Simulation summary

With DFT (LDA), we obtain for Zn$_{4}$Hg$_{2}$Se$_{3}$Te$_{3}$ [P3m1, No. 156] (remark: doubtful: it includes the strain energy of another functional's geometry) a formation energy from the elements of -0.34 eV per atom.

Calculations on VZrAs$_{2}$ [P6$_{3}$mc, No. 186] with SevenNet-l3i5 (machine-learned potential) (remark: not the ground state) yield a formation energy from the elements of -0.72 eV per atom.

With DFT-PBEsol, we obtain for Al5P3As2 [I-4m2] a formation energy from the elements of -0.51 eV per atom.

With DFT-r2SCAN, we obtain for Pd$_{4}$Sr$_{4}$Sb$_{3}$As [Imm2, No. 44] a formation energy from the elements of -1.03 eV per atom.

Calculations on TiMoSiGe$_{3}$ [C2, No. 5] with SCAN (remark: doubtful: it includes the strain energy of another functional's geometry) yield a formation energy from the elements of -0.31 eV per atom.

With PBEsol+D3(BJ), we obtain for BiRb$_{2}$IO$_{6}$ [Fm-3m, No. 225] (remark: doubtful: it includes the strain energy of another functional's geometry) a formation energy from the elements of -1.14 eV per atom.

Calculations on Cd$_{4}$PdSr [P-6m2, No. 187] with vdW-DF-cx yield a formation energy from the elements of -0.35 eV per atom.

Calculations on ordered Hf$_{0.75}$Ti$_{0.25}$C [I4/mmm, No. 139] with r2SCAN+SOC yield a formation energy from the elements of -1.08 eV per atom.

Calculations on MnFe$_{7}$ [Im-3m, No. 229] with SevenNet-0 (machine-learned potential) yield a formation energy from the elements of 0.02 eV per atom.

With DFT-r2SCAN, we obtain for NaIn2GaI4 [P2/m] a formation energy from the elements of -0.81 eV per atom.

With PET-OMat-S (machine-learned potential), we obtain for Ni$_{2}$MgCa$_{2}$ [Immm, No. 71] a formation energy from the elements of -0.16 eV per atom.

Calculations on monoclinic Re5 S6 Se4 [No. 8] with rev-vdW-DF2 (remark: doubtful: it includes the strain energy of another functional's geometry) yield a formation energy from the elements of -0.35 eV per atom.

With rVV10, we obtain for Ag$_{3}$Ni$_{2}$ [R-3m, No. 166] (remark: doubtful: it includes the strain energy of another functional's geometry) a formation energy from the elements of 0.24 eV per atom.

With DFT-PBEsol, we obtain for WVSiGe3 [Cm] a formation energy from the elements of -0.21 eV per atom.

Calculations on InZnCsBr$_{4}$Cl$_{2}$ [C2, No. 5] with PET-OMAD-S (machine-learned potential) yield a formation energy from the elements of -1.25 eV per atom.

Calculations on RbH$_{2}$SI [Pmma, No. 51] with mBEEF yield a formation energy from the elements of -0.81 eV per atom.

With DFT-HSE06, we obtain for WCu2 [I4/mmm] a formation energy from the elements of 0.36 eV per atom.

Calculations on BaSrCa4P4 [C2/m] with DFT-PBEsol yield a formation energy from the elements of -1.15 eV per atom.

With DFT (LDA), we obtain for Sn$_{2}$SrRb$_{2}$Se$_{4}$ [C2/m, No. 12] (remark: doubtful: it includes the strain energy of another functional's geometry) a formation energy from the elements of -1.06 eV per atom.

Calculations on NaLiTe [P42/mmc] with DFT-PBEsol yield a formation energy from the elements of -0.91 eV per atom.

With DFT (LDA), we obtain for GaAuMn [P6$_{3}$/mmc, No. 194] (remark: doubtful: it includes the strain energy of another functional's geometry) a formation energy from the elements of 0.03 eV per atom.

Calculations on BaGe$_{2}$Si$_{2}$ [P-3m1, No. 164] with SCAN+rVV10 (remark: doubtful: it includes the strain energy of another functional's geometry) yield a formation energy from the elements of -0.16 eV per atom.

Calculations on SrNb2Ir2 [I4/mmm] with DFT-HSE06 yield a formation energy from the elements of -0.48 eV per atom.

With DFT-PBEsol, we obtain for Ga$_{2}$AgZr [P4/mmm, No. 123] a formation energy from the elements of -0.45 eV per atom.